We ran HISS on monoclinic Cu$_2$MgSiSeTe$_3$ [No. 8] (biaxially strained by +0.75% in the (001) plane) (remark: without LO-TO splitting) and found that its ω$_{max}$(Γ) is 399 cm^-1.
When tetragonal Sn$_2$AlMgBa [No. 119] is calculated with PET-MAD-S 1.6 (machine-learned potential) (remark: without LO-TO splitting), the ω$_{max}$(Γ) is 240 cm^-1.